First-principles data

COF₂ adsorbate on the clean (111) surface of copper, molecularly adsorbed at 1.14 per nm² by r2SCAN+rVV10 → shortest nonbonded distance from adsorbate O to surface Cu 2.85 Å, largest change in C-O bond length on adsorption 0.005 Å, largest change in C-F bond length on adsorption -0.003 Å